Calculated properties

At the r²SCAN+rVV10 level, a free-standing (010) film of 6 cation layers cut from monoclinic (P21/c) HfO2 (with 3 H2O taken up on each face per 26 Å² cell) (remark: not checked against measurements) shows an average bond length of 3-fold coordinated surface O of 2.09 angstrom, a mean net Bader charge of surface O coordinated to 3 metal atoms of -1.31 e, a mean d(M–OH) for surface OH bonded to 1 cation of 2.05 angstrom, an average Bader charge on surface OH species coordinated to 1 metal atom of -0.68 e, an average M–OH bond length for surface OH coordinated to 2 cations of 2.13 angstrom and a mean Bader charge q_B of surface OH species shared by 2 metal centres of -0.67 e.

According to r²SCAN+rVV10, a free-standing α-Al₂O₃(10-10) thin film (corundum, R-3c, 12 cation layers) (indexed with a = 4.8 Å, b = 4.8 Å, c = 13.0 Å, 2 × (O → 2 F) per 62 Å² surface cell on each side) (remark: not checked against measurements) has a mean d(M–O_3c) on the higher-E_vac face of 1.82 angstrom and an average Bader charge of O bonded to 3 cations at the surface with the higher vacuum level of -1.65 e.

At the r²SCAN+rVV10 level, a freestanding (110)-oriented Hf₀.₅Zr₀.₅O₂ thin film 8 cation layers thick, cut from the ferroelectric orthorhombic Pca2_1 phase ([001] polar axis, layer-by-layer Hf/Zr ordering, peroxide-type O adsorption on both faces (3 added O per face per 37 Å²)) (remark: not checked against measurements) shows a ⟨d_M–O⟩ for μ_3-O at the lower-E_vac surface of 2.07 angstrom, an average Bader charge of 3-fold cation-coordinated oxygen at the lower-vacuum-level surface of -1.31 e, a mean bond length of peroxide O bound to 1 cation (at the face with the lower vacuum level) of 2.03 Å, a mean Bader charge of peroxide O bound to 1 cation (at the face with the lower vacuum level) of -0.52 e, a mean bond length of peroxide O bound to 2 cations (at the face with the lower vacuum level) of 2.21 Å and a mean Bader charge of peroxide O bound to 2 cations (at the face with the lower vacuum level) of -0.67 e.

According to r²SCAN+rVV10, a free-standing (0001) film of 10 cation layers cut from wurtzite (P63mc) ZnO (bare) (remark: not checked against measurements; the relaxation didn't fully converge) has a mean M–(μ_3-O) bond distance on the face with negative bound charge of 1.89 angstrom and a mean QTAIM charge of O coordinated by 3 cations at the negative-polarization surface of -1.15 e.

According to r²SCAN+rVV10, a free-standing ZrO₂ slab (parent phase: tetragonal P42/nmc, orientation: (101), cation layers: 5) (indexed using lattice parameters 3.6, 3.6 and 5.2 Å, applied biaxial strain of -1.5%, nothing adsorbed) (remark: not checked against measurements) has an average bond length of 3-fold coordinated surface O of 2.21 angstrom, a mean net Bader charge of surface O coordinated to 3 metal atoms of -1.34 e, an average bond length of 4-fold coordinated surface O of 2.20 angstrom and a mean net Bader charge of surface O coordinated to 4 metal atoms of -1.34 e.

At the r²SCAN+rVV10 level, a β-Ga₂O₃ film (C2/m phase, (001) orientation, free-standing, 6 cation layers) (indexed with a = 12.2 Å, b = 3.0 Å, c = 5.8 Å, (2×1) slab, each surface with 5 adsorbed H₂O per 37 Å²) (remark: not checked against measurements) shows an average bond length of 3-fold coordinated surface O of 1.88 angstrom, a mean net Bader charge of surface O coordinated to 3 metal atoms of -1.30 e, an average bond length of 4-fold coordinated surface O of 2.01 angstrom, a mean net Bader charge of surface O coordinated to 4 metal atoms of -1.31 e, a mean d(M–OH) for surface OH bonded to 1 cation of 1.84 angstrom and an average Bader charge on surface OH species coordinated to 1 metal atom of -0.64 e.

At the r²SCAN+rVV10 level, a free-standing (10-11) film of 4 cation layers cut from hexagonal (P-3m1) La2O3 (indexed on a 3.9 × 3.9 × 6.1 Å cell, bare) (remark: not checked against measurements) shows an average bond length of 3-fold coordinated surface O of 2.33 angstrom, a mean net Bader charge of surface O coordinated to 3 metal atoms of -1.35 e, an average bond length of 4-fold coordinated surface O of 2.42 angstrom and a mean net Bader charge of surface O coordinated to 4 metal atoms of -1.34 e.

At the r²SCAN+rVV10 level, a freestanding (111) film of cubic-phase CeO₂ (fluorite, space group Fm-3m) with a thickness of 5 cation layers (each surface carrying 7 added H₂O per 51 Å²) (remark: not checked against measurements) shows an average bond length of 3-fold coordinated surface O of 2.22 angstrom, a mean net Bader charge of surface O coordinated to 3 metal atoms of -1.11 e, an average bond length of 4-fold coordinated surface O of 2.36 angstrom, a mean net Bader charge of surface O coordinated to 4 metal atoms of -1.18 e, a mean d(M–OH) for surface OH bonded to 1 cation of 2.37 angstrom and an average Bader charge on surface OH species coordinated to 1 metal atom of -0.67 e.